Formula	Symmetry	Case	Functional	Remark	Result
Rb2SnSb2	Ibam	-	PBEsol	-	reciprocal of the direction-averaged inverse hole effective mass 0.821 m_0; G_VRH 5.03 GPa; VRH Young's modulus 13.58 GPa; VRH Poisson's ratio 0.350; longitudinal sound velocity vl (polycrystalline) 2.285 km/s
C11H8BrN3O	P-1	at 4 GPa	rev-vdW-DF2	-	reciprocal of the direction-averaged inverse hole effective mass 1.758 m_0
alpha-BaCu2Se2	-	+3% equibiaxial strain in (001)	PBEsol	-	reciprocal of the direction-averaged inverse hole effective mass 0.284 m_0; median photon energy of the optical transitions 3.567 eV; E(ε) − E(0) 12.13 meV per atom; avg. in-plane stress (+ = tension) 2.937 GPa
Zn6Se4TeS	C222	-	PBEsol	-	reciprocal of the direction-averaged inverse hole effective mass 0.251 m_0
Pb5CdSeTe5	P3m1	-	TASK	-	reciprocal of the direction-averaged inverse hole effective mass 0.216 m_0
FeNb2S6	Cm	-1.6% uniaxial strain along [010]	LDA	doubtful	reciprocal of the direction-averaged inverse hole effective mass 2.474 m_0
Y2Ag2HfZrS8	C2/m	-	r2SCAN	-	reciprocal of the direction-averaged inverse hole effective mass 0.441 m_0
Zn3Hg2S4Se	I-4m2	-	LDA	-	reciprocal of the direction-averaged inverse hole effective mass 0.230 m_0